Computed values

compound; symmetry; system; experiment; functional; remark; result
Cr1 Mn1 Si4; No. 180; -; -; r2SCAN; -; E_form -0.18 eV per atom
LaPtTaO6; P312; (10-11) surface; -; r2SCAN; -; surface formation energy 1.12 J/m²
Nd3 Ni2 O9 Ta1; No. 14; -; -; r2SCAN; 4f levels left out; theoretical lowest direct bandgap 2.84 eV
Ba4 Br6 Fe4 Hf2 O16 Pb1 Sr4; No. 10; -; -; HSE06; or more, without spin-orbit coupling; largest principal hole effective mass (HSE06) 50 mₑ
yttrium disulfide (YS2); No. 129; (100)-oriented surface; -; r2SCAN+rVV10; perhaps lowered by a distortion; surface formation energy 0.78 J/m²
HgCdTe2; I-42d; temperature: 300, mass of: Hg, mass: 112.4; -; Boltzmann equation in r2SCAN+rVV10, with Hg's mass set to 112.4; -; "Tr(κph)/3 at room temperature from the phonon Boltzmann equation at the r2SCAN level, with one atomic species assigned a different mass 0.99 W m-1 K-1; maximum directional κL at room temperature from the r2SCAN phonon Boltzmann transport equation with one element's mass modified 1.03 W m-1 K-1; lowest directional κL at room temperature (r2SCAN, phonon BTE, mass of one element altered) 0.97 W m-1 K-1; κ_lat anisotropy ratio (max/min) at room temperature from the r2SCAN phonon BTE with mass substitution on a single element 1.06; direction-averaged κL at room temperature without isotope scattering (r2SCAN phonon BTE, modified atomic mass for one element) 0.99 W m-1 K-1; average frequency-normalised phonon broadening at room temperature from Boltzmann transport in r2SCAN with a modified mass for one element 6.50 %"
Cu1 Mg1 O6 Pt2; No. 65; -; -; r2SCAN+U; -; "maximum local magnetic moment 0.60 μ_B; magnetization 0.00 T; energy gain of the FM state over the most stable alternative spin configuration -3 meV per magnetic atom"
AgGaAl2Sb2Te2; P-4m2; temperature: 900, bands: hse06, carriers: electrons, doping: 19; -; strained cells' stresses (r2SCAN+rVV10); -; longitudinal modulus M passed to AMSET 83 GPa
B2 LuIr; Pm-3m; -; -; r2SCAN; -; "rms Fermi velocity 5.67 10⁵ m/s; plasma frequency ωp along a 3.96 eV; plasma energy along the b direction 3.96 eV; c-axis plasma frequency 3.96 eV"
Sc2Rh4InAl; P4/mmm; -; -; PBEsol; -; magnetic moment per atom 0.00 μB/atom
Re3ON; R-3m; -; -; r2SCAN; -; E_form -0.40 eV per atom
F6 Mg1 Mn1 Na2; No. 33; -; -; r2SCAN+U; without LO-TO splitting; ω_max(Γ) 523 1/cm
cesium fluoride (CsF); No. 194; -; "CsF (Fm-3m): cohesive energy = 3.6 eV per atom (from formation heats); CsF (NaCl structure, Fm-3m): density = 4.627 g/cm³"; r2SCAN; -; "mass per unit volume 4.72 g cm⁻³; E_compound − E_competing phases 8 meV atom⁻¹; E_coh 3.63 eV per atom"
In2 O4 Pb1; No. 62; -; -; r2SCAN+rVV10; -; theoretical band gap 2.57 eV
GaGe2Si2As; P212121; (110) surface; -; r2SCAN; may be polar; surface formation energy 1.07 J/m²
γ-yttrium disilicate; -; -; -; r2SCAN; -; ion-clamped dielectric constant (r²SCAN) 3.09
O1-cobalt dioxide; No. 164; -; -; Boltzmann equation in r2SCAN+U+rVV10; -; "proportion of κ_lat due to intermode phonon tunnelling at room temperature (Boltzmann transport, r²SCAN+U) 0.00 %; mean phonon Γ/ω at room temperature (r2SCAN+U BTE) 0.30 %"
sodium aurate (NaAuO2); No. 63; -; -; Boltzmann equation in the hybrid HSE06; -; "wave-like tunneling fraction of κL at room temperature from the Boltzmann transport equation with HSE06 1.69 %; κL,max/κL,min (HSE06, 300 K) 14.6; lowest principal lattice thermal conductivity κ_lat at room temperature with the HSE06 hybrid functional 2.37 W m-1 K-1; HSE06 average phonon linewidth-to-frequency ratio at room temperature 2.7 %; mean phonon thermal conductivity at room temperature from Boltzmann transport with the HSE06 hybrid functional 13.30 W m-1 K-1"
KTl2AlF6; Fm-3m; -; -; r2SCAN+rVV10; -; V/N 15.8 Å³ per atom
Bi2SiO5; Cmc21; (310) surface; -; r2SCAN; -; surface formation energy 0.68 J/m²
Ca2Sn3O8; R-3m; -; -; r2SCAN, of the electrons alone, at long wavelengths; -; "optical index n 1.851; refractive index anisotropy (Δn) 0.122"
Ag2 Cd1 Si1 Te4; No. 121; -; -; r2SCAN+rVV10; -; E_form -0.18 eV per atom
In1 La3 Po6; No. 36; -; -; r2SCAN; -; "mass per unit volume 7.40 g cm⁻³; E_compound − E_competing phases 39 meV atom⁻¹; E_coh 3.94 eV per atom"
S2 Sc1 Tl1; No. 194; -; -; r2SCAN; -; "mass per unit volume 5.61 g cm⁻³; E_compound − E_competing phases -20 meV atom⁻¹; E_coh 4.60 eV per atom"
Ca1 Pb1 Se2; No. 141; -; -; r2SCAN+rVV10; -; theoretical band gap 1.66 eV
Bi1 F9 S2 Sr5; No. 99; -; -; HSE06 with spin-orbit coupling; -; Eg^dir − Eg (HSE06+SOC) 0.01 eV
Li2 S3 Ti1; No. 70; -; -; HSE06; -; theoretical lowest direct bandgap 1.63 eV
Ge2 N4 Nb1; No. 194; -; -; r2SCAN; -; "elastic shear modulus 72 GPa; Young modulus 176 GPa"
BeSiB2As4; I-4; temperature: 300; -; r2SCAN; -; c-axis lattice thermal conductivity at room temperature from the Boltzmann transport equation with r2SCAN 140.96 W m-1 K-1
Mg5Tl2Ga; I4/mcm; -; -; r2SCAN; -; "median-to-maximum ratio of the plasma frequencies along the three principal axes 0.93; fraction of incident solar radiation absorbed by a flat surface 17 %; visible light transmittance of a film 10 nm thick 19 %; localized surface plasmon resonance quality factor −ε1/ε2 at 532 nm 1.48; optical reflectivity at a wavelength of 532 nm 79 %; variation of reflectance R with polarisation at 532 nm 3 points"
Cd(ClO4)2; P-3m1; -; -; optB86b-vdW; -; V/N 14.7 Å³ per atom
magnesium oxide (MgO); No. 194; -; MgO (halite, Fm-3m): bulk modulus = 162 GPa; r2SCAN; -; B0 165 GPa